Calculations on a free-standing (100) film of 6 cation layers cut from monoclinic (P21/c) HfO2 (at +1.5% biaxial strain, bare) with HSE06 on r2SCAN+rVV10 geometries (remark: this method missed its lab check; the k-mesh can miss a band edge) yield an ionisation energy (from the bulk band edge, mean of both faces) of 8.74 eV. With r2SCAN+rVV10, we obtain for a slab model of the antipolar orthorhombic Pbca ZrO$_2$ (201) surface (free-standing, 8 cation layers) (orientation given in the axes of a 10.1 × 5.3 × 5.1 Å cell, both faces clean) (remark: not checked against measurements; the k-mesh can miss a band edge) an ionisation energy (mean of both faces) of 6.08 eV, an electron affinity (mean of both faces) of 2.04 eV and a calculated band gap (counting any surface states) of 4.04 eV. With r2SCAN+rVV10, we obtain for an isolated slab with 8 metal-atom layers built from bulk P21/c Hf$_{0.5}$Zr$_{0.5}$O$_2$ in the ($\bar{1}$01) orientation (ordering: alternating Hf/Zr planes, surface substitution: O → 2 Cl, substitutions per face per cell: 1, cell area: 35 Å²) (remark: the same calculation in HSE06 missed its lab check; the k-mesh can miss a band edge) an ionisation energy (from the bulk band edge, mean of both faces) of 8.99 eV.